Calculated properties

rhombohedral CaNbP2 (calcium niobium phosphide) (R-3m, #166) / PBEsol / ΔHf -1.0 eV/atom
Pt4P3N5 (R3) / MS-PBEl / ΔHf 0.1 eV/atom
rhombohedral Sn2SiSe6 (R-3, #148) / HSE06+D3(BJ) / ΔHf -0.4 eV/atom
tetragonal RbLi2VO4 (rubidium lithium vanadium oxide) (I-42m, #121) / MS2 / ΔHf -2.3 eV/atom
tetragonal Ca-Ru-Al compound CaRu2Al3 (P4/mmm, #123) / PET-OMAD-S (machine-learned potential) / ΔHf -0.5 eV/atom
tetragonal Sr4PbSe5 (strontium lead selenide) (I4/m, #87) / PBEsol / ΔHf -1.8 eV/atom
trigonal CGe2Si5 (P3m1, #156) / PBEsol / ΔHf 0.3 eV/atom
monoclinic Cs2ScGaTe4 (cesium scandium gallium telluride) (C2, #5) / PBEsol / ΔHf -0.9 eV/atom